When CeVO4 (cerium vanadium oxide) (I41/amd, tetragonal) is calculated with PBE+U, the enthalpy of formation is -3.13 eV/atom. We ran BLYP on A-type La2O3 and found that its enthalpy of formation is -3.55 eV/atom. In experiments on La2O3 (P-3m1), the formation enthalpy is -1799 kJ/mol (298 K). When K4Nb2S11 (potassium niobium sulfide) (Pca21, orthorhombic) is calculated with PBEsol, the enthalpy of formation is -0.94 eV/atom. When LaAu (Pnma) is calculated with HSE06, corrected for spin-orbit coupling, the enthalpy of formation is -0.87 eV/atom. We ran PBE on KGaSnSe4 (potassium gallium tin selenide) (I222, orthorhombic) and found that its enthalpy of formation is -0.72 eV/atom. We ran MACE-MPA-0 (a learned potential that was trained on PBE), at its own relaxed structure and not DFT's on FeB-type YNi (Pnma, orthorhombic) and found that its enthalpy of formation is -0.43 eV/atom. When NbAu2 intermetallic (P6/mmm, hexagonal) is calculated with PET-OMat (a learned potential that was trained on PBE), at its own relaxed structure and not DFT's, the enthalpy of formation is -0.16 eV/atom. We ran optB86b-vdW on K2Au2SnS4 (potassium gold tin sulfide) (P-1, triclinic) and found that its enthalpy of formation is -0.71 eV/atom.